First-principles data

r2SCAN+U predicts that Cu2NiSiO5 (C2/m) (at 600 K) has a cutoff frequency for 50% of the phonon heat transport of 60 cm⁻¹ and a cutoff frequency for 90% of the phonon heat transport of 202 cm⁻¹.
r2SCAN+U predicts that γ-MnO(OH) (P21/c) (at 600 K) has a cutoff frequency for 50% of the phonon heat transport of 104 cm⁻¹ and a cutoff frequency for 90% of the phonon heat transport of 237 cm⁻¹.
r²SCAN predicts that Li2TaNbO4 (P-6m2) (at 600 K) has a cutoff frequency for 50% of the phonon heat transport of 173 cm⁻¹ and a cutoff frequency for 90% of the phonon heat transport of 300 cm⁻¹.
r2SCAN+U predicts that YFeO4 (I41/amd) (at 600 K) has a cutoff frequency for 50% of the phonon heat transport of 74 cm⁻¹ and a cutoff frequency for 90% of the phonon heat transport of 192 cm⁻¹.
r²SCAN gives ErZnAsO (P4/nmm) (at 300 K) a cutoff frequency for 50% of the phonon heat transport of 60 cm⁻¹ and a cutoff frequency for 90% of the phonon heat transport of 389 cm⁻¹.
r²SCAN predicts that TiP2S6 (Fdd2) (at 300 K) has a cutoff frequency for 50% of the phonon heat transport of 35 cm⁻¹ and a cutoff frequency for 90% of the phonon heat transport of 104 cm⁻¹.
r²SCAN predicts that MnSc2ZrS6 (R3) (at 300 K) has a cutoff frequency for 50% of the phonon heat transport of 51 cm⁻¹ and a cutoff frequency for 90% of the phonon heat transport of 136 cm⁻¹.
r2SCAN+rVV10 gives NiS6F2 (C2/m) (at 300 K) a cutoff frequency for 50% of the phonon heat transport of 67 cm⁻¹ and a cutoff frequency for 90% of the phonon heat transport of 160 cm⁻¹.
r²SCAN predicts that Ag2CdO4 (I41/a) (at 600 K) has a cutoff frequency for 50% of the phonon heat transport of 57 cm⁻¹ and a cutoff frequency for 90% of the phonon heat transport of 205 cm⁻¹.
r2SCAN+rVV10 predicts that CsAuO (I4/mmm) (at 300 K) has a cutoff frequency for 50% of the phonon heat transport of 27 cm⁻¹ and a cutoff frequency for 90% of the phonon heat transport of 61 cm⁻¹.
r2SCAN+U gives Ba4Mn3ZrO12 (R-3m) (at 600 K) a cutoff frequency for 50% of the phonon heat transport of 63 cm⁻¹ and a cutoff frequency for 90% of the phonon heat transport of 294 cm⁻¹.
r²SCAN gives BaHg2O2Cl2 (P4/mbm) (at 300 K) a cutoff frequency for 50% of the phonon heat transport of 25 cm⁻¹ and a cutoff frequency for 90% of the phonon heat transport of 97 cm⁻¹.
r²SCAN gives Ba2Pt3O8 (R-3m) (at 300 K) a cutoff frequency for 50% of the phonon heat transport of 55 cm⁻¹ and a cutoff frequency for 90% of the phonon heat transport of 192 cm⁻¹.
r2SCAN+U predicts that NiSiO3 (C2/c) (at 300 K) has a cutoff frequency for 50% of the phonon heat transport of 83 cm⁻¹ and a cutoff frequency for 90% of the phonon heat transport of 284 cm⁻¹.
r²SCAN predicts that Na4MgGe2Se6 (C2) (at 300 K) has a cutoff frequency for 50% of the phonon heat transport of 39 cm⁻¹ and a cutoff frequency for 90% of the phonon heat transport of 83 cm⁻¹.
r2SCAN+U gives NiTi2O5 (Cmcm) (at 300 K) a cutoff frequency for 50% of the phonon heat transport of 69 cm⁻¹ and a cutoff frequency for 90% of the phonon heat transport of 232 cm⁻¹.
r²SCAN predicts that TlSmW2O8 (C2/c) (at 300 K) has a cutoff frequency for 50% of the phonon heat transport of 62 cm⁻¹ and a cutoff frequency for 90% of the phonon heat transport of 338 cm⁻¹.
r2SCAN+rVV10 predicts that WMo3Se2S6 (P-6m2) (at 600 K) has a cutoff frequency for 50% of the phonon heat transport of 105 cm⁻¹ and a cutoff frequency for 90% of the phonon heat transport of 156 cm⁻¹.
r2SCAN+U predicts that CrSnAsO6 (P42nm) (at 300 K) has a cutoff frequency for 50% of the phonon heat transport of 89 cm⁻¹ and a cutoff frequency for 90% of the phonon heat transport of 201 cm⁻¹.
r²SCAN predicts that BaCa2(CO3)2F2 (Cmcm) (at 600 K) has a cutoff frequency for 50% of the phonon heat transport of 58 cm⁻¹ and a cutoff frequency for 90% of the phonon heat transport of 353 cm⁻¹.
r²SCAN predicts that Ca2ZnAsP (Cmc21) (at 300 K) has a cutoff frequency for 50% of the phonon heat transport of 57 cm⁻¹ and a cutoff frequency for 90% of the phonon heat transport of 159 cm⁻¹.
r²SCAN predicts that Ca2WN3 (P-1) (at 600 K) has a cutoff frequency for 50% of the phonon heat transport of 55 cm⁻¹ and a cutoff frequency for 90% of the phonon heat transport of 275 cm⁻¹.
r²SCAN gives LaP5 (P21/m) (at 600 K) a cutoff frequency for 50% of the phonon heat transport of 54 cm⁻¹ and a cutoff frequency for 90% of the phonon heat transport of 158 cm⁻¹.
r2SCAN+rVV10 gives Pd3P2Se6S2 (P-3m1) (at 300 K) a cutoff frequency for 50% of the phonon heat transport of 25 cm⁻¹ and a cutoff frequency for 90% of the phonon heat transport of 84 cm⁻¹.